First-principles data

formula & symmetry & method & volume [Å³/atom] \\
\hline
Mo$_{2}$S$_{8}$VW & Pmm2, #25 & PBE+D3(BJ) & 17.0 \\
Al$_5$InP$_2$As$_3$Sb & P1 & DFT-PBE & 24.4 \\
Mg$_2$HgZn$_2$Te$_5$ & R3m & PBEsol+D3(BJ) & 30.9 \\
CdZnAsPS$_6$ & P1 & PBE+D3(BJ) & 21.0 \\